DFT results

Within rev-vdW-DF2//r2SCAN+rVV10, the reaction Al* + 3 F* + NH3(g) → Al vacancy + AlF3(NH3)(g) at a top Al atom (originally bonded to 5 F) on α-AlF3(01-12) (CN = 5 site) (cell area 1.92 nm²) (remark: not checked against measurements) is found to have an overall reaction energy per atom removed of 3.06 eV.

The reaction Al* + 3 F* + 2 HBr(g) → Al vacancy + AlFBr2(g) + 2 HF(g) at a top Al atom (originally bonded to 3 O and 3 F) on fluorinated α-Al2O3 (0001) surface with an F coverage of 15.3 nm⁻² (cell area 1.37 nm²) was studied in ωB97M-V//r2SCAN+rVV10 (remark: r2SCAN+rVV10 missed its lab check on which materials etch), where its overall reaction energy per atom removed equals 5.10 eV.